Calculated properties

According to PBEsol, a 3-atom Ru cluster on Ag(111) (lowest form found, unreacted with the surface) (remark: the same calculation in r2SCAN+rVV10 missed its lab check) has an E_b = [n E_adatom/slab − E_cluster/slab − (n − 1) E_slab]/n of 1.74 eV, a reaction energy for cluster(N) → cluster(N−1) + isolated adatom, all adsorbed of 2.75 eV, an energy per atom relative to the bulk metal of 2.98 eV and a binding energy per atom relative to free atoms (positive = bound) of 4.79 eV.
At the RPBE level, a 6-atom palladium nucleus on the clean TiN(100) surface (lowest-energy isomer identified, without surface reaction) (remark: the same calculation in r2SCAN+rVV10 missed its lab check; a larger cell may hold a lower, longer shape) shows an E_b = [n E_adatom/slab − E_cluster/slab − (n − 1) E_slab]/n of 0.59 eV, a reaction energy for cluster(N) → cluster(N−1) + isolated adatom, all adsorbed of 0.51 eV, a binding energy per atom relative to free atoms (positive = bound) of 2.44 eV, an energy required to break up into separate 4- and 2-atom clusters on the surface of 0.86 eV and an energy required to break up into separate 3- and 3-atom clusters on the surface of 1.30 eV.
At the r2SCAN+rVV10 level, a 5-atom Mo cluster on monolayer MoSe2 (lowest form found, unreacted with the surface) (remark: this method missed its lab check) shows an E_b = [n E_adatom/slab − E_cluster/slab − (n − 1) E_slab]/n of 2.05 eV, an energy per atom relative to the bulk metal of 2.97 eV and a binding energy per atom relative to free atoms (positive = bound) of 3.01 eV.
At the RPBE level, a 3-atom Mo cluster on Ti(0001) (lowest form found, unreacted with the surface) (remark: the same calculation in r2SCAN+rVV10 missed its lab check; rests on an intact structure that is metastable against reacting with the surface; the slab's magnetism may be an artefact) shows an E_b = [n E_adatom/slab − E_cluster/slab − (n − 1) E_slab]/n of 0.51 eV, a reaction energy for cluster(N) → cluster(N−1) + isolated adatom, all adsorbed of 0.75 eV, an energy per atom relative to the bulk metal of 0.95 eV and a binding energy per atom relative to free atoms (positive = bound) of 4.70 eV.
According to r2SCAN+rVV10, the Mo_5 cluster on Ru(0001) with a 1/4 ML (2×2) O overlayer in hcp hollow sites (lowest-energy isomer identified, without surface reaction) (remark: this method missed its lab check; a larger cell may hold a lower, longer shape; rests on an intact structure that is metastable against reacting with the surface; the slab's magnetism may be an artefact) has an E_b = [n E_adatom/slab − E_cluster/slab − (n − 1) E_slab]/n of 0.84 eV, a reaction energy for cluster(N) → cluster(N−1) + isolated adatom, all adsorbed of 1.07 eV, an energy per atom relative to the bulk metal of 1.45 eV, a binding energy per atom relative to free atoms (positive = bound) of 4.54 eV and an energy required to break up into separate 3- and 2-atom clusters on the surface of 1.22 eV.
According to r2SCAN+rVV10, a 6-atom Fe cluster on bare monoclinic HfO2(-111) (lowest form found, unreacted with the surface) (remark: this method missed its lab check; rests on an intact structure that is metastable against reacting with the surface) has an E_b = [n E_adatom/slab − E_cluster/slab − (n − 1) E_slab]/n of 1.19 eV and a reaction energy for cluster(N) → cluster(N−1) + isolated adatom, all adsorbed of 1.56 eV.
According to r2SCAN+rVV10, a 5-atom Mn cluster on graphene (lowest form found, unreacted with the surface) (remark: this method missed its lab check) has an E_b = [n E_adatom/slab − E_cluster/slab − (n − 1) E_slab]/n of 1.06 eV, a reaction energy for cluster(N) → cluster(N−1) + isolated adatom, all adsorbed of 1.78 eV, a binding energy per atom relative to free atoms (positive = bound) of 1.47 eV and an energy required to break up into separate 3- and 2-atom clusters on the surface of 2.30 eV.
According to PBEsol, 2-atom Au cluster supported on α-cristobalite SiO2(101) with a single-silanol density of 4.9 nm⁻² (lowest-energy isomer identified, without surface reaction) (remark: the same calculation in r2SCAN+rVV10 missed its lab check) has an E_b = [n E_adatom/slab − E_cluster/slab − (n − 1) E_slab]/n of 1.46 eV, a reaction energy for cluster(N) → cluster(N−1) + isolated adatom, all adsorbed of 2.93 eV, an energy per atom relative to the bulk metal of 1.82 eV and a binding energy per atom relative to free atoms (positive = bound) of 1.91 eV.
According to HSE06+D3(BJ)//r2SCAN+rVV10, Ni 2-mer on clean Ge(100) reconstructed p(2×2) with buckled dimers (putative global minimum, including any reaction with the surface) (remark: the same calculation in r2SCAN+rVV10 missed its lab check; an atom lies within the surface; it reacts with the surface, and a lower structure may well be missing) has an E_b = [n E_adatom/slab − E_cluster/slab − (n − 1) E_slab]/n of 0.49 eV and a binding energy per atom relative to free atoms (positive = bound) of 3.23 eV.
At the PBEsol level, a 4-atom Ru cluster on Ta(110) (lowest form found, unreacted with the surface) (remark: the same calculation in r2SCAN+rVV10 missed its lab check) shows an E_b = [n E_adatom/slab − E_cluster/slab − (n − 1) E_slab]/n of -0.05 eV, a reaction energy for cluster(N) → cluster(N−1) + isolated adatom, all adsorbed of 0.02 eV, an energy per atom relative to the bulk metal of 0.09 eV, a binding energy per atom relative to free atoms (positive = bound) of 7.68 eV and an energy required to break up into separate 2- and 2-atom clusters on the surface of 0.19 eV.
According to rev-vdW-DF2, a 5-atom Ni cluster on monolayer MoS2 (lowest form found, unreacted with the surface) (remark: the same calculation in r2SCAN+rVV10 missed its lab check) has an E_b = [n E_adatom/slab − E_cluster/slab − (n − 1) E_slab]/n of 0.12 eV, a reaction energy for cluster(N) → cluster(N−1) + isolated adatom, all adsorbed of 0.21 eV, an energy per atom relative to the bulk metal of 1.33 eV and an energy required to break up into separate 3- and 2-atom clusters on the surface of 0.27 eV.
According to r2SCAN+rVV10, Pt(111)-supported W4 cluster (lowest-energy isomer identified, without surface reaction) (remark: this method missed its lab check; the program warned about an electronic state) has an E_b = [n E_adatom/slab − E_cluster/slab − (n − 1) E_slab]/n of 0.41 eV, a reaction energy for cluster(N) → cluster(N−1) + isolated adatom, all adsorbed of 0.69 eV, an energy per atom relative to the bulk metal of 1.57 eV, a binding energy per atom relative to free atoms (positive = bound) of 6.78 eV and an energy required to break up into separate 2- and 2-atom clusters on the surface of 2.13 eV.
According to r2SCAN+rVV10, Ir(111)-supported Au4 cluster (lowest-energy isomer identified, without surface reaction) (remark: this method missed its lab check; a larger cell may hold a lower, longer shape) has an E_b = [n E_adatom/slab − E_cluster/slab − (n − 1) E_slab]/n of 0.18 eV, a reaction energy for cluster(N) → cluster(N−1) + isolated adatom, all adsorbed of 0.32 eV, an energy per atom relative to the bulk metal of 0.19 eV, a binding energy per atom relative to free atoms (positive = bound) of 3.63 eV and an energy required to break up into separate 2- and 2-atom clusters on the surface of 0.41 eV.
According to r2SCAN+rVV10, a 4-atom Ir cluster on bare wurtzite ZnO(10-10) (lowest form found, unreacted with the surface) (remark: this method missed its lab check; rests on an intact structure that is metastable against reacting with the surface; the flat form isn't level) has an E_b = [n E_adatom/slab − E_cluster/slab − (n − 1) E_slab]/n of 2.07 eV, a reaction energy for cluster(N) → cluster(N−1) + isolated adatom, all adsorbed of 2.73 eV, an energy per atom relative to the bulk metal of 2.75 eV, a binding energy per atom relative to free atoms (positive = bound) of 4.83 eV and an energy required to break up into separate 2- and 2-atom clusters on the surface of 3.03 eV.
At the r2SCAN+rVV10 level, Cu(100)-supported Ag5 cluster (lowest-energy isomer identified, without surface reaction) (remark: this method missed its lab check; a larger cell may hold a lower, longer shape) shows an E_b = [n E_adatom/slab − E_cluster/slab − (n − 1) E_slab]/n of 0.21 eV, a reaction energy for cluster(N) → cluster(N−1) + isolated adatom, all adsorbed of 0.24 eV, an energy per atom relative to the bulk metal of 0.13 eV, a binding energy per atom relative to free atoms (positive = bound) of 3.05 eV and an energy required to break up into separate 3- and 2-atom clusters on the surface of 0.32 eV.
According to rev-vdW-DF2, a 3-atom nickel nucleus on the clean InP(110) surface (putative global minimum, including any reaction with the surface) (remark: the same calculation in r2SCAN+rVV10 missed its lab check; an atom lies within the surface; it reacts with the surface, and a lower structure may well be missing) has an E_b = [n E_adatom/slab − E_cluster/slab − (n − 1) E_slab]/n of 0.66 eV and an energy per atom relative to the bulk metal of 0.31 eV.
According to PBEsol, a 5-atom tantalum cluster supported on bare β-Mo2N(001) (lowest-energy isomer identified, without surface reaction) (remark: the same calculation in r2SCAN+rVV10 missed its lab check; rests on an intact structure that is metastable against reacting with the surface) has an E_b = [n E_adatom/slab − E_cluster/slab − (n − 1) E_slab]/n of 0.73 eV, a reaction energy for cluster(N) → cluster(N−1) + isolated adatom, all adsorbed of 0.89 eV, an energy per atom relative to the bulk metal of 1.14 eV, a binding energy per atom relative to free atoms (positive = bound) of 7.80 eV and an energy required to break up into separate 3- and 2-atom clusters on the surface of 2.00 eV.
At the HSE06+D3(BJ)//r2SCAN+rVV10 level, a 4-atom W cluster on β-Si3N4(10-10) with 4.5 NH2 and 4.5 NH per nm² (lowest form found, unreacted with the surface) (remark: the same calculation in r2SCAN+rVV10 missed its lab check; may include a change of the surface itself; rests on an intact structure that is metastable against reacting with the surface) shows an E_b = [n E_adatom/slab − E_cluster/slab − (n − 1) E_slab]/n of 3.08 eV.
According to RPBE, Al(111)-supported Mo5 cluster (lowest-energy isomer identified, without surface reaction) (remark: the same calculation in r2SCAN+rVV10 missed its lab check; rests on an intact structure that is metastable against reacting with the surface; a cluster reacted with the surface in this method) has an E_b = [n E_adatom/slab − E_cluster/slab − (n − 1) E_slab]/n of 1.39 eV, a reaction energy for cluster(N) → cluster(N−1) + isolated adatom, all adsorbed of 1.69 eV, an energy per atom relative to the bulk metal of 1.61 eV, a binding energy per atom relative to free atoms (positive = bound) of 4.04 eV and an energy required to break up into separate 3- and 2-atom clusters on the surface of 1.46 eV.
According to r2SCAN+rVV10, Rh(111)-supported Ni4 cluster (lowest-energy isomer identified, without surface reaction) (remark: this method missed its lab check; the slab's magnetism may be an artefact) has an E_b = [n E_adatom/slab − E_cluster/slab − (n − 1) E_slab]/n of 0.38 eV, a reaction energy for cluster(N) → cluster(N−1) + isolated adatom, all adsorbed of 0.46 eV, an energy per atom relative to the bulk metal of 0.70 eV, a binding energy per atom relative to free atoms (positive = bound) of 4.15 eV and an energy required to break up into separate 2- and 2-atom clusters on the surface of 0.95 eV.
According to RPBE, a 3-atom Ru cluster on θ-TaN(0001) terminated by one monolayer of NH in the next N positions (lowest-energy isomer identified, without surface reaction) (remark: the same calculation in r2SCAN+rVV10 missed its lab check; rests on an intact structure that is metastable against reacting with the surface; an idealized termination) has an E_b = [n E_adatom/slab − E_cluster/slab − (n − 1) E_slab]/n of 0.94 eV, a reaction energy for cluster(N) → cluster(N−1) + isolated adatom, all adsorbed of 1.66 eV, an energy per atom relative to the bulk metal of 3.22 eV and a binding energy per atom relative to free atoms (positive = bound) of 2.75 eV.
At the PBEsol level, Al_4 cluster on the bare WC(0001) surface with W as the outermost layer (lowest-energy isomer identified, without surface reaction) (remark: the same calculation in r2SCAN+rVV10 missed its lab check; a larger cell may hold a lower, longer shape) shows an E_b = [n E_adatom/slab − E_cluster/slab − (n − 1) E_slab]/n of 0.90 eV, a reaction energy for cluster(N) → cluster(N−1) + isolated adatom, all adsorbed of 0.99 eV, an energy per atom relative to the bulk metal of -0.52 eV, a binding energy per atom relative to free atoms (positive = bound) of 4.33 eV and an energy required to break up into separate 2- and 2-atom clusters on the surface of 1.70 eV.
According to rev-vdW-DF2, cluster of 5 Bi atoms on Si(111) terminated by a single H on each top Si atom (lowest-energy isomer identified, without surface reaction) (remark: the same calculation in r2SCAN+rVV10 missed its lab check; rests on an intact structure that is metastable against reacting with the surface) has an E_b = [n E_adatom/slab − E_cluster/slab − (n − 1) E_slab]/n of 2.01 eV and a reaction energy for cluster(N) → cluster(N−1) + isolated adatom, all adsorbed of 1.51 eV.
According to rev-vdW-DF2, a 4-atom ruthenium nucleus on the clean MgO(100) surface (lowest-energy isomer identified, without surface reaction) (remark: the same calculation in r2SCAN+rVV10 missed its lab check) has an E_b = [n E_adatom/slab − E_cluster/slab − (n − 1) E_slab]/n of 2.43 eV, a reaction energy for cluster(N) → cluster(N−1) + isolated adatom, all adsorbed of 3.72 eV, an energy per atom relative to the bulk metal of 3.29 eV, a binding energy per atom relative to free atoms (positive = bound) of 3.87 eV and an energy required to break up into separate 2- and 2-atom clusters on the surface of 3.99 eV.